Calculated properties

chalcopyrite CdSnSb2, (1 1 0) facet, 18.4-Å-thick slab by HISS+SOC => IP 4.9 eV
In4GaAsSb4 (space group I-4m2, no. 119), (1 0 0) facet, 4.5-Å-thick slab by GGA-PBEsol => IP 4.8 eV
GaAlSSe2 (space group Cc), (010) surface, 23.0 Å film by rMS-RPBEl => IP 6.0 eV
16H polytype of cadmium iodide (space group P6_3mc, no. 186), atomically thin sheet, 3-layer-thick film by rVV10 => IP 6.4 eV
orthorhombic copper germanate, atomically thin sheet, 2-layer-thick film by rMS-RPBEl (remark: not the ground state) => IP 6.3 eV
Ga2AsBi (space group I-42d, no. 122), (1 1 0) facet, 14.9-Å-thick slab by EV93 => IP 4.1 eV
xenotime-type holmium arsenate, (1 0 0) facet, 10.6-Å-thick slab by GGA-PBEsol => IP 6.6 eV
ZrSnS2Se2 (space group Pmn2_1, no. 31), atomically thin sheet, 1-layer by rVV10 => IP 6.3 eV